Computed values

At the DFT (PBEsol) level, Sb1 Se3 Sm4 (I4/mmm) (-1% (001) biaxial strain) shows a relative change in the (001) interplanar spacing of 0.080 %.

At the DFT (PBEsol) level, Fe4CoPd2Ni (I4/mmm) (+2.4% biaxial strain in the (001) plane) shows a relative change in the (001) interplanar spacing of -2.830 %.

At the r2SCAN meta-GGA level, Al1 La1 O1 (P4/nmm) (-1% (001) biaxial strain) shows a relative change in the (001) interplanar spacing of 0.541 %.

According to r2SCAN meta-GGA, Fe4 Si3 Ti1 (P4/mmm) (+2% (001) biaxial strain) has a relative change in the (001) interplanar spacing of -1.040 %.

At the r2SCAN meta-GGA level, Al1 Pd7 (I4/mmm) (-1.6% (001) biaxial strain) shows a relative change in the (001) interplanar spacing of 2.271 %.

At the HSE06 hybrid DFT level, Mg1 Pb4 S1 Se4 (I4/m) (+1% (001) biaxial strain) shows a relative change in the (001) interplanar spacing of -0.229 %.

At the DFT (PBEsol) level, Fe1 Mn1 Ni4 Pd2 (P4/mmm) (+0.5% (001) biaxial strain) shows a relative change in the (001) interplanar spacing of -0.552 %.

At the r2SCAN meta-GGA level, Ag1 Au4 Sn3 Sr2 (P-4m2) (+2% (001) biaxial strain) shows a relative change in the (001) interplanar spacing of -2.311 %.